r2SCAN meta-GGA gives Rb2LaReN4 (I-4) a cell volume per atom of 21.5 Å^3/atom. r2SCAN meta-GGA gives La<sub>3</sub>SnN<sub>2</sub> (I4/mmm) (2 GPa) a cell volume per atom of 24.1 Å^3/atom. PET-MAD-S 1.6 (machine-learned potential) predicts that Sc<sub>3</sub>S<sub>4</sub> (Cmmm) has a cell volume per atom of 20.1 Å^3/atom. vdW-DF2 predicts that MnCoF<sub>6</sub> (R-3) (remark: not the ground state) has a cell volume per atom of 12.4 Å^3/atom. GAM gives TaWCo<sub>6</sub> (I4mm) a cell volume per atom of 11.8 Å^3/atom. GGA-PBEsol gives TaFeNi<sub>2</sub> (Amm2) a cell volume per atom of 11.8 Å^3/atom. r2SCAN+D3(BJ) predicts that ReNb<sub>2</sub>S<sub>3</sub>Se<sub>3</sub> (P3m1) has a cell volume per atom of 19.9 Å^3/atom. GGA-PBEsol gives Ni2Al3 (I4/mmm) (+2.4% uniaxial strain along [100]) a cell volume per atom of 12.5 Å^3/atom.